Within HISS, O interstitial in 2:3:1 (In:Ga:Zn) amorphous In-Ga-Zn oxide (at a site where it rests at charge 0 as a peroxide ion, with O bonded to Ga at 2.09 Å, In at 2.26 Å, In at 2.42 Å, and O bonded to In at 2.18 Å, In at 2.28 Å, Fermi level at the conduction band minimum, against ½O2) (remark: a learned potential made the glass; not checked against measurements, and a related check on crystals missed; one site in one model; includes a lasting rearrangement of the glass) is found to have an E_form, charge state -2 of -2.67 eV.
Within RPBE on rescaled rev-vdW-DF2 geometries, Ir_Al antisite 2.2 Å below the Al/Ir-terminated IrAl(110) surface (remark: the same calculation in rev-vdW-DF2 missed its lab check on pure metals) is found to have a formation energy of substitutional Ir on the Al site (referenced to the elemental solids) of 3.38 eV and a segregation energy E_seg with respect to the same type of site at a depth of 4.4 Å (negative if this site is favoured) of -0.50 eV.
Hf-site Nb neighboring Hf-site Sr in monoclinic HfO₂ (space group P2₁/c) (charge 0, spin 1/2, about C1 symmetry, nucleus: Hf with 7 O at 2.03 to 2.28 Å, 3.89 Å from the atom with the most spin) was studied in HSE (remark: this charge is never the stable one), where its net unpaired spin inside the atomic Voronoi polyhedron equals 0.006 electrons, its site-projected net spin of p character (PAW sphere) equals 0.001 electrons and its d-projected spin magnetization within the atom's PAW sphere equals 0.003 electrons.
Interstitial Fe in V2N (space group P-31m) was studied in optB86b-vdW on r2SCAN geometries (remark: not checked against measurements), where its E_sol(Fe) vs. bulk Fe equals 3.23 eV.
SiHCl₃* → SiCl₃* + H* on C-precovered, Si-terminated Mo₃Si(110) (8.9 C/nm²) (1.35 nm² cell) was studied in harmonic transition-state theory on optB88-vdW//rev-vdW-DF2 (remark: the same calculation in rev-vdW-DF2 missed its lab check on clean surfaces' barriers; the surface itself rearranges; may include a further rebuilding of the surface), where its base-10 logarithm of the forward reaction rate constant in s⁻¹ at 200 °C equals 6.2, its base-10 logarithm of the forward reaction rate constant in s⁻¹ at 300 °C equals 7.2 and its base-10 logarithm of the forward reaction rate constant in s⁻¹ at 400 °C equals 8.0.
S on O's site next to a vacancy of O in α-quartz SiO2 (space group P3221) (charge +1, spin 1/2, about C1 symmetry, nucleus: O with 2 Si at 1.61 to 1.62 Å, 3.19 Å from the atom with the most spin) was studied in HSE (remark: this charge is never the stable one), where its site-projected net spin of p character (PAW sphere) equals 0.007 electrons.
Within r2SCAN+rVV10//rev-vdW-DF2, the elementary step HBr* → Br* + H* over the Si-terminated (210) surface of HfSi (cell axes b < c < a) (remark: the same calculation in rev-vdW-DF2 missed its lab check; the saddle is mainly another motion than the bond's breaking) is found to have an activation energy from the adsorbed reactant of 0.02 eV and a transition-state energy referenced to the vapour-phase reactant of -0.63 eV.
Vacancy-mediated migration of Na in MoP (space group P6̄m2) (on Mo's site, paired with a vacancy of Mo) was studied in RPBE on r2SCAN geometries (remark: not checked against measurements; a structure wasn't relaxed in its final electronic state), where its solute–vacancy binding enthalpy at 0 K (positive when the pair is bound) equals 0.23 eV.
Within HISS, substitutional S neighboring O in an interstitial position in Si (net spin 0 μB at charge +2 and 1 μB at charge +1) (remark: this method missed its lab check) is found to have a (2+/1+) double donor level above the valence band of 0.62 eV and a (2+/1+) double donor level below the conduction band of 0.80 eV.
Within r2SCAN+rVV10, the reaction Ge-Se + HBr → Ge-Br + H-Se of one molecule with one Ge-Se bond in vitreous GeSe₂ (at one 2.36 Å bond picked as typical, with the attacked Ge bonded to 4 Se, and the leaving Se to 2 Ge at an angle of 102° to the bond, before the molecule comes) (remark: a learned potential made the glass) is found to have a q_Bader(attacked Ge) of 0.96 e and an AIM charge on the departing selenium atom of -0.49 e.
Within r2SCAN+rVV10, layered hexagonal (held flat) AlN with B on 12.5% of the cation sites and Gd on 12.5% of the cation sites (stress-free, one quasi-random Al36B6Gd6N48 cell) is found to have a mean Bader charge on Al atoms of 2.51 e, a mean Bader charge on Gd atoms of 1.88 e, a mean Bader charge on B atoms of 2.23 e and a mean Bader charge on N atoms of -2.39 e.
Within PBE0-D3(BJ)/SMD//B3LYP-D4, H₃PO₄-mediated Si–O bond scission in the SiO₂ model cluster Si(OSiH₃)₂(OCH₃)-OSiH₃ in water (3 further explicit waters, etchant at 1 mol/L, associative path) (remark: this method missed its lab check; the change with temperature is unreliable; a lower path may exist) is found to have a log10(k_Eyring/s⁻¹) per bond at 80 °C with 1 mol/L etchant of -0.1 and a log10(k_Eyring/s⁻¹) per bond at 160 °C with 1 mol/L etchant of 0.3.
Be on Ta's site in amorphous Ir45Ta55 (mean over sites) was studied in PBEsol on r2SCAN geometries (remark: not checked against measurements; a learned potential made the glass; only 2 sites gave a value; sites were chosen for an easy hop of the host's atom), where its dopant–vacancy pair binding energy, adjacent Ta vacancy, positive if attractive equals -0.87 eV and its jump barrier into an adjacent tantalum vacancy equals 0.40 eV.
Within a mean-field microkinetic model on r2SCAN+rVV10//rev-vdW-DF2 (worse than guessing on published processes), thermal atomic layer deposition of Ti₅Si₃ from Ti(CH₃CH(CH₃)O)4, SiH₄ and H₂ (pulsed in that order) on Ti₅Si₃(0001) terminated by both Si and Ti (doses: 10 Pa for 2 s then 100 Pa for 10 s then 100 Pa for 10 s, with 5 s purges) (remark: this model missed its lab check; the model has no sink for the precursor's carbon, so any that stays limits growth; no growth of Ti5Si3, with solid Ti2O3 favoured; that may be false, as this functional puts deposition too far uphill) is found to have a net Si growth per cycle at 100 °C of 0.00 atoms/nm², a net Ti growth per cycle at 100 °C of 0.00 atoms/nm², a net Si growth per cycle at 200 °C of 0.022 atoms/nm² and a net Ti growth per cycle at 200 °C of 0.0050 atoms/nm².
the reaction CH2N(CH)CH2* → CH2NCH2* + CH* on Pt(111) was studied in RPBE//rev-vdW-DF2 (remark: not checked against measurements), where its reaction energy for separately adsorbed reactants and products equals -0.82 eV.
Within r2SCAN on r2SCAN+rVV10 geometries, intact adsorbed dicobalt hexacarbonyl tert-butylacetylene on bare Cu(111) (coverage 0.67 per nm²) (remark: partly dissociated, with a bond stretched by over 18%) is found to have a work function (WF) of the surface with the adsorbed species of 4.98 eV.